HSE06 hybrid DFT run on TiMo2Al2 (P4/mbm) finished: average DOS within approximately ±0.2 eV of the Fermi level = 0.148 states/eV per atom